Simulation summary

GGA-PBE predicts that PbSiGe2 (space group R3m, no. 160) ((11-20) biaxial strain, ε = -2%) (remark: doubtful: the k-mesh, or the interpolation on it, may be too coarse) has a density of electronic states g(E) within roughly 0.2 eV on either side of the Fermi level of 0.141 states/eV per atom and an average Fermi velocity of 5.717 10⁵ m/s.
GGA-PBEsol predicts that Li2LaIn (space group Fm-3m, no. 225) (with the lattice vectors of Li2MgIn) has a density of electronic states g(E) within roughly 0.2 eV on either side of the Fermi level of 0.222 states/eV per atom, an average Fermi velocity of 3.813 10⁵ m/s, a direction-averaged Drude plasma frequency of 2.098 eV and a ⟨ρλ⟩ (orientational average) of 49.45 10⁻¹⁶ Ω m².
r²SCAN gives a free-standing 2D crystal of NbSe2 a density of electronic states g(E) within roughly 0.2 eV on either side of the Fermi level of 0.894 states/eV per atom.
GGA-PBE predicts that InAl2Sb3 (space group P3m1, no. 156) (remark: doubtful) has a density of electronic states g(E) within roughly 0.2 eV on either side of the Fermi level of 0.511 states/eV per atom.
LDA gives Hf2Nb3 (space group Fmmm, no. 69) ((100) biaxial strain, ε = +1.5%) a density of electronic states g(E) within roughly 0.2 eV on either side of the Fermi level of 1.579 states/eV per atom.
r²SCAN gives WNbCN (space group Pm, no. 6) a density of electronic states g(E) within roughly 0.2 eV on either side of the Fermi level of 0.474 states/eV per atom.
BLYP gives LaRhGe3 (space group I4mm) a density of electronic states g(E) within roughly 0.2 eV on either side of the Fermi level of 0.344 states/eV per atom.
GGA-PBEsol predicts that L12 AuAg3 has a density of electronic states g(E) within roughly 0.2 eV on either side of the Fermi level of 0.307 states/eV per atom.
GGA-PBEsol gives Cr2VWMn4 (space group R-3m, no. 166) a density of electronic states g(E) within roughly 0.2 eV on either side of the Fermi level of 1.298 states/eV per atom.
GGA-PBE predicts that WReO6 (space group P4/mmm, no. 123) ((110) biaxial strain, ε = -3%) has a density of electronic states g(E) within roughly 0.2 eV on either side of the Fermi level of 0.160 states/eV per atom and an average in-plane stress (tensile positive) of -14.64 GPa.
LDA (VWN)+SOC predicts that TaSe2 (space group R-3m, no. 166) (with the lattice vectors of TaS2) has a density of electronic states g(E) within roughly 0.2 eV on either side of the Fermi level of 0.513 states/eV per atom and an average Fermi velocity of 5.731 10⁵ m/s.
GGA-PBEsol predicts that anti-CdI2-type Ti2O (space group P-3m1, no. 164) (at 6 gigapascals) has a density of electronic states g(E) within roughly 0.2 eV on either side of the Fermi level of 0.348 states/eV per atom, an average Fermi velocity of 3.774 10⁵ m/s, a direction-averaged Drude plasma frequency of 3.689 eV, an intraband plasma energy for polarisation parallel to the basal plane of 3.015 eV, a Drude plasma energy ħω_p along the c axis of 4.760 eV and a ⟨ρλ⟩ (orientational average) of 16.10 10⁻¹⁶ Ω m².
AM05 predicts that RuSi2 (space group Fm-3m, no. 225) (with the lattice vectors of NiSi2) has a density of electronic states g(E) within roughly 0.2 eV on either side of the Fermi level of 0.616 states/eV per atom and an average Fermi velocity of 6.288 10⁵ m/s.
r²SCAN gives ZrHf3Si4 (space group Pm) (on the lattice of ZrTi3Si4) a density of electronic states g(E) within roughly 0.2 eV on either side of the Fermi level of 0.202 states/eV per atom.
GGA-PBEsol gives SrCd2Ag (space group P4/mmm) (remark: doubtful) a density of electronic states g(E) within roughly 0.2 eV on either side of the Fermi level of 0.477 states/eV per atom.
LDA predicts that CoFe (space group Pm-3m, no. 221) (remark: doubtful) has a density of electronic states g(E) within roughly 0.2 eV on either side of the Fermi level of 3.289 states/eV per atom and an average Fermi velocity of 1.650 10⁵ m/s.
r²SCAN predicts that Ta2Nb3C5 (space group Immm, no. 71) (-1.5% [100] uniaxial strain) has a density of electronic states g(E) within roughly 0.2 eV on either side of the Fermi level of 0.318 states/eV per atom, a total energy per atom referenced to zero strain of 4.331 meV/atom and a uniaxial stress σ (positive in tension) of -8.140 GPa.
GGA-PBE predicts that α-Pt2Si has a density of electronic states g(E) within roughly 0.2 eV on either side of the Fermi level of 0.253 states/eV per atom and an average Fermi velocity of 10.44 10⁵ m/s.
r2SCAN+rVV10 gives Ba2FeNbO6 (space group P4/mmm) (at 7.5 GPa) a density of electronic states g(E) within roughly 0.2 eV on either side of the Fermi level of 0.134 states/eV per atom, a degree of spin polarisation around E_F of -46.38 % and a maximum site-projected spin moment of 3.787 μ_B.
r²SCAN predicts that CuGeO2 (space group P4/nmm, no. 129) has a density of electronic states g(E) within roughly 0.2 eV on either side of the Fermi level of 0.271 states/eV per atom.
WC gives SrSnNbTiO6 (space group F-43m, no. 216) ((001) biaxial strain, ε = -1.5%) a density of electronic states g(E) within roughly 0.2 eV on either side of the Fermi level of 0.252 states/eV per atom.
GGA-PBEsol predicts that In5Te3S2 (space group I4/mmm, no. 139) has a density of electronic states g(E) within roughly 0.2 eV on either side of the Fermi level of 0.398 states/eV per atom.
LDA predicts that KSn2SbF2 (space group P-6m2, no. 187) (at 2 gigapascals) has a density of electronic states g(E) within roughly 0.2 eV on either side of the Fermi level of 0.123 states/eV per atom.
rSCAN predicts that Hf2SSe2Te (space group P3m1, no. 156) has a density of electronic states g(E) within roughly 0.2 eV on either side of the Fermi level of 0.280 states/eV per atom.